{"formula": "HgLiPS4", "sg": "I-4", "case": "(3 0 1) surface plane", "xc": "r²SCAN", "specific surface energy [J/m²]": 0.2}
{"formula": "Cr4Li3O8", "sg": "R-3m", "xc": "r2SCAN+U", "bulk modulus B [GPa]": 120}
{"formula": "SnGaNi", "sg": "Pnma", "case": "(2 1 2) surface plane, without spin polarization", "xc": "r²SCAN", "work function [eV]": 4.5}
{"formula": "PtCoTi", "sg": "Cmcm", "case": "compare: mixture", "xc": "DFT-LDA", "LDA equilibrium volume [Å³/atom]": 12.92, "LDA formation energy [eV atom⁻¹]": -0.704, "maximum local magnetic moment (LDA) [μB]": 0.00}
{"formula": "AlCo3Mn2", "sg": "Cmmm", "case": "(1 1 0) surface plane", "xc": "r²SCAN", "work function [eV]": 4.3}
{"formula": "CsNaB10O18H4", "sg": "Pc", "xc": "r²SCAN", "mass per unit volume [g/cm3]": 2.50, "ΔE vs. competing phases [meV per atom]": -6, "E_coh [eV atom⁻¹]": 5.98}
{"formula": "Fe4GdB", "sg": "P6/mmm", "xc": "r²SCAN", "bulk modulus B [GPa]": 147}
{"formula": "RuZnO4", "sg": "P2/c", "xc": "r²SCAN", "magnetization M [μ_B/atom]": 0.0}
{"formula": "Sr5P2O2", "sg": "P4/mmm", "xc": "the RPA on the bulk modulus (on r2SCAN's orbitals)", "bulk modulus in the random-phase approximation [GPa]": 57.2}
{"formula": "In2AgAsTe2", "sg": "I-4m2", "xc": "HSE", "B (HSE06) [GPa]": 45.5, "shear modulus (HSE06) [GPa]": 18, "modulus of elasticity (HSE06) [GPa]": 48}
{"formula": "NbTi8", "sg": "I4/mmm", "xc": "r²SCAN", "mass per unit volume [g/cm3]": 5.04, "ΔE vs. competing phases [meV per atom]": 94, "E_coh [eV atom⁻¹]": 4.78, "Fermi-level density of states [per eV per atom]": 1.50}
{"formula": "Be2Ge2AsP3", "sg": "C2", "xc": "r²SCAN", "G [GPa]": 68, "E [GPa]": 161}
{"formula": "Mg2AsN3", "sg": "Cmc21", "case": "(1 1 0) surface plane", "xc": "r²SCAN", "specific surface energy [J/m²]": 1.7}
{"formula": "Zn2Cd2TeSe3", "sg": "C2", "xc": "r2SCAN+rVV10", "ΔEf [eV atom⁻¹]": -0.7}
{"formula": "CuSr2Si", "sg": "P21/m", "xc": "r²SCAN", "remark": "the magnetic order is undecided", "largest atom-resolved magnetic moment [μB]": 0.04, "spontaneous magnetization [T]": 0.04, "magnitude of the spin polarisation P at the Fermi energy [%]": 18}
{"formula": "BiAl2P", "sg": "I-42d", "xc": "AFQMC on cohesion (against r2SCAN+rVV10)", "cohesive energy correction ΔE_coh from AFQMC [eV atom⁻¹]": -0.04}